First-principles data

| compound | symmetry | functional | result |
|---|---|---|---|
| Bi5InSr2 | I4/mmm, no. 139 | r²SCAN+rVV10 | unscreened plasma energy of free electrons 5.87 eV; least unscreened plasma energy over polarisations 5.47 eV; lowest plasmon 12.25 eV; plasmonic quality −ε1/ε2 at 633 nm 1.2; sunlight absorbed by an opaque piece 23 %; daylight through a 10 nm film 25 % |
| ordered SrGa0.5Al1.5 | Pmm2, no. 25 | r²SCAN | unscreened plasma energy of free electrons 3.62 eV; least unscreened plasma energy over polarisations 2.78 eV; lowest plasmon 11.38 eV; plasmonic quality −ε1/ε2 at 633 nm 0.29; sunlight absorbed by an opaque piece 52 %; daylight through a 10 nm film 48 % |
| Au3Pt5 | Cmmm, no. 65 | r²SCAN | unscreened plasma energy of free electrons 5.74 eV; least unscreened plasma energy over polarisations 5.59 eV; plasmonic quality −ε1/ε2 at 633 nm 0.78; sunlight absorbed by an opaque piece 26 %; daylight through a 10 nm film 23 %; width of hyperbolic range 0.00 eV |
| Ga2Ni4Ti3 | P-3m1, no. 164 | r²SCAN | unscreened plasma energy of free electrons 2.12 eV; least unscreened plasma energy over polarisations 2.00 eV; lowest plasmon 15.74 eV; sunlight absorbed by an opaque piece 45 %; daylight through a 10 nm film 21 %; width of hyperbolic range 0.00 eV |
| MgCu3 | I4/mmm | r²SCAN | unscreened plasma energy of free electrons 8.63 eV; least unscreened plasma energy over polarisations 8.51 eV; lowest plasmon 10.22 eV; plasmonic quality −ε1/ε2 at 633 nm 4.0; sunlight absorbed by an opaque piece 19 %; daylight through a 10 nm film 54 % |
| Pd2IrHf | P4/mmm, no. 123 | r²SCAN | unscreened plasma energy of free electrons 4.55 eV; least unscreened plasma energy over polarisations 4.19 eV; lowest plasmon 9.60 eV; sunlight absorbed by an opaque piece 45 %; daylight through a 10 nm film 15 %; width of hyperbolic range 0.00 eV |
| LiLaTl2 | Fm-3m | r²SCAN | unscreened plasma energy of free electrons 4.95 eV; lowest plasmon 10.87 eV; plasmonic quality −ε1/ε2 at 633 nm 0.55; sunlight absorbed by an opaque piece 34 %; daylight through a 10 nm film 28 %; mean interband ε2 from 800 to 2500 nm 37 |
| CuPd3La2P4 | P-4m2, no. 115 | r²SCAN | unscreened plasma energy of free electrons 3.48 eV; least unscreened plasma energy over polarisations 2.50 eV; lowest plasmon 15.95 eV; sunlight absorbed by an opaque piece 49 %; daylight through a 10 nm film 32 %; width of hyperbolic range 0.00 eV |
| IrSb2 | Pnnm | r²SCAN | unscreened plasma energy of free electrons 3.62 eV; least unscreened plasma energy over polarisations 2.91 eV; lowest plasmon 18.61 eV; sunlight absorbed by an opaque piece 57 %; daylight through a 10 nm film 32 %; width of hyperbolic range 0.13 eV |
| CuPd4 | I4/mmm, no. 139 | r²SCAN | unscreened plasma energy of free electrons 6.09 eV; least unscreened plasma energy over polarisations 5.70 eV; lowest plasmon 7.74 eV; plasmonic quality −ε1/ε2 at 633 nm 0.79; sunlight absorbed by an opaque piece 27 %; daylight through a 10 nm film 24 % |
| ordered Cs0.5Rb0.5Po2 | P4/mmm, no. 123 | r²SCAN+rVV10 | unscreened plasma energy of free electrons 6.55 eV; least unscreened plasma energy over polarisations 0.42 eV; lowest plasmon 4.17 eV; width of clear window above plasmon 0.22 eV; plasmonic quality −ε1/ε2 at 633 nm 12; sunlight absorbed by an opaque piece 32 % |
| Ga3Ag4Mg | C2/m, no. 12 | r²SCAN | unscreened plasma energy of free electrons 7.83 eV; least unscreened plasma energy over polarisations 7.65 eV; lowest plasmon 10.86 eV; plasmonic quality −ε1/ε2 at 633 nm 1.7; sunlight absorbed by an opaque piece 17 %; daylight through a 10 nm film 26 % |
| Sc4GeSe3 | Cmmm, no. 65 | r²SCAN | unscreened plasma energy of free electrons 4.15 eV; least unscreened plasma energy over polarisations 4.05 eV; lowest plasmon 18.15 eV; sunlight absorbed by an opaque piece 58 %; daylight through a 10 nm film 42 %; width of hyperbolic range 0.00 eV |
| SnGaIrCa | C2/m, no. 12 | r²SCAN | unscreened plasma energy of free electrons 4.44 eV; least unscreened plasma energy over polarisations 3.24 eV; lowest plasmon 14.10 eV; plasmonic quality −ε1/ε2 at 633 nm 0.23; sunlight absorbed by an opaque piece 45 %; daylight through a 10 nm film 35 % |
| Sn3MgSr | I-4m2, no. 119 | r²SCAN | unscreened plasma energy of free electrons 3.47 eV; least unscreened plasma energy over polarisations 2.87 eV; lowest plasmon 11.84 eV; sunlight absorbed by an opaque piece 43 %; daylight through a 10 nm film 17 %; width of hyperbolic range 0.00 eV |
| GaPdNb | P6_3/mmc, no. 194 | r²SCAN | unscreened plasma energy of free electrons 5.17 eV; least unscreened plasma energy over polarisations 3.52 eV; lowest plasmon 16.72 eV; plasmonic quality −ε1/ε2 at 633 nm 0.02; sunlight absorbed by an opaque piece 39 %; daylight through a 10 nm film 22 % |